Simulation summary

Formula	Case	Theory	Remark	Solute–vacancy binding energy for an adjacent Nb vacancy (positive = attraction) [eV]	Excess activation energy of vacancy-mediated hopping over Nb's own (hop barrier difference less vacancy binding) [eV]
substitutional silicon on an niobium site in a-NbN	averaged over sites	RPBE on r²SCAN geometries	not checked against measurements; a learned potential made the glass; only 2 sites gave a value; sites were chosen for an easy hop of the host's atom	0.11	-0.20